Computed values

At the DFT-LDA level, ordered Ba0.5Sr0.5RhCoAs2 (space group C222) shows a density of states within about 0.4 eV of the Fermi level of 0.754 states/eV per atom and an energy of mixing from SrRhCoAs2 and BaRhCoAs2 in the I-4m2 structure of 6.110 meV/atom.
According to DFT (r2SCAN), B2 ZrZn has an energy of formation of -0.33 eV/atom.